Simulation summary

According to r2SCAN+D3(BJ), a 2D sheet of In2Ga2SSe3 (space group #6) (1 monolayer) has a formation energy of -0.6 eV/atom.

At the PET-OMat-S (machine-learned potential) level, W5Mo (space group #12) shows a formation energy of 0.0 eV/atom.

According to LDA, Hg2MgO3 (space group #36) (remark: doubtful: it includes the strain energy of another functional's geometry) has a formation energy of -1.2 eV/atom.

According to PBEsol, Ti5GeSb2 (space group #140) has a formation energy of -0.7 eV/atom.

At the TM level, Mg4NiCu (space group #124) (remark: doubtful: it includes the strain energy of another functional's geometry) shows a formation energy of -0.1 eV/atom.

At the r2SCAN+rVV10 level, InGeTe3 (space group #162) shows a formation energy of -0.3 eV/atom.

According to PBEsol+D3, Cd2Hg2ZnSe2S3 (space group #8) (remark: doubtful: it includes the strain energy of another functional's geometry) has a formation energy of -0.5 eV/atom.

According to HSE06, Ag3Zn3Al2 (space group #12) (remark: doubtful: it includes the strain energy of another functional's geometry) has a formation energy of 0.0 eV/atom.

At the HSE06 level, Zn6Sb3AsO12 (space group Pc) (remark: doubtful: it includes the strain energy of another functional's geometry) shows a formation energy of -1.4 eV/atom.

At the vdW-DF-cx level, Be2GeSiAsP3 (space group #1) (remark: doubtful: it includes the strain energy of another functional's geometry) shows a formation energy of -0.3 eV/atom.

At the r2SCAN level, TiV3Ru8Ni4 (space group I4/mmm) shows a formation energy of -0.2 eV/atom.

At the r2SCAN+D3(BJ) level, NbW2S3Se3 (space group #8) shows a formation energy of -0.9 eV/atom.

At the AM05 level, Ag3Al (space group #187) (remark: doubtful: it includes the strain energy of another functional's geometry) shows a formation energy of -0.1 eV/atom.

At the MACE-MPA-0 (machine-learned potential) level, Ba2SrPb2Nb4O15 (space group #156) shows a formation energy of -2.7 eV/atom.

According to r2SCAN+D3(BJ), a 2D sheet of LaHBr2 (space group #194) (1 monolayer) has a formation energy of -1.9 eV/atom.

At the r2SCAN level, LiAl2In3S4Se4 (space group #81) shows a formation energy of -1.0 eV/atom.

At the PET-OMAD-S (machine-learned potential) level, BaPt2CuGa4 (space group R-3m) shows a formation energy of -0.5 eV/atom.

At the r2SCAN level, YIn6 (space group #125) shows a formation energy of -0.2 eV/atom.

According to r2SCAN+SOC, YSc2Pd3 (space group #123) (remark: doubtful: it includes the strain energy of another functional's geometry) has a formation energy of -0.9 eV/atom.

At the TM level, CsLi3Ta2Nb2S12 (space group #12) (remark: doubtful: it includes the strain energy of another functional's geometry) shows a formation energy of -1.0 eV/atom.

According to LDA, BiSbSSe2 (space group Cm) (remark: doubtful: it includes the strain energy of another functional's geometry) has a formation energy of -0.3 eV/atom.

According to optPBE-vdW, LaScGa2 (space group #123) (remark: doubtful: it includes the strain energy of another functional's geometry) has a formation energy of -0.6 eV/atom.

At the PBEsol level, Zr3N2 (space group #71) shows a formation energy of -1.6 eV/atom.

At the PET-OMat-S (machine-learned potential) level, Sc3BiSe6 (space group #11) shows a formation energy of -1.3 eV/atom.

According to PBEsol, Mg2Zn5O7 (space group #166) has a formation energy of -1.8 eV/atom.

According to r2SCAN, IrPdCuGa (space group #216) has a formation energy of -0.3 eV/atom.

At the HSE06 level, La3Pt4Ga4 (space group #71) shows a formation energy of -1.1 eV/atom.

At the revTPSS level, PtSbAs (space group #198) (remark: doubtful: it includes the strain energy of another functional's geometry) shows a formation energy of -0.5 eV/atom.

According to PBEsol+D3(BJ), Mg4ZnSSe4 (space group #1) (remark: doubtful: it includes the strain energy of another functional's geometry) has a formation energy of -1.1 eV/atom.

According to r2SCAN, Sr2CaPt7Al2 (space group #166) has a formation energy of -1.0 eV/atom.

At the r2SCAN+SOC level, TiTa4W5 (space group #123) (remark: doubtful: it includes the strain energy of another functional's geometry) shows a formation energy of 0.0 eV/atom.

At the LDA level, Bi2AsSe (space group R-3m) (remark: doubtful: it includes the strain energy of another functional's geometry) shows a formation energy of -0.1 eV/atom.